* Na3F2 (R-3m, No. 166), (0001) surface plane: r²SCAN work function 3.65 eV
* InAs2Se6 (C2/c), (001) surface: r2SCAN+rVV10 work function 5.53 eV
* YI2 (I4/mmm, No. 139), (001) surface plane: r2SCAN+rVV10 work function 3.70 eV
* MgRhIn (P42/mmc, No. 131), (112) surface plane: r²SCAN work function 4.05 eV
* Sc4TaN5 (C2/m, No. 12), (101) surface plane: r²SCAN work function 2.11 eV
* ε-dititanium nitride (P42/mnm, No. 136), (101) surface plane: r²SCAN work function 3.03 eV
* Na5Ca3Pd (P-62m, No. 189), (10-10) surface plane: r²SCAN work function 2.78 eV
* TiW (Fd-3m, No. 227), (221) surface plane: PBEsol work function 3.80 eV
* NaSc3S4 (R-3m, No. 166), (01-18) surface plane: r²SCAN work function 2.95 eV
* ScB3 (P6/mmm, No. 191), (21-31) surface plane: r²SCAN work function 3.62 eV
* Y2Mn3Fe (R-3m), (10-14) surface: r²SCAN work function 3.64 eV
* Cs2Ag3 (Immm, No. 71), (001) surface plane: PBEsol work function 1.53 eV